Computed values

When the (001) facet of ferrite (iron) (film 18.5 angstroms in thickness) is calculated with EAM (force field), the surface energy is 1.8 J/m². Experiment gives Fe (bcc, Im-3m) a mean surface energy of 2.1 J/m².

We ran GGA-PBE on InGa3S6 (space group R3) (remark: doubtful: the gap is so narrow that the bands may be inverted) and found that its hole mass (harmonic mean over directions) is 0.625 m_e.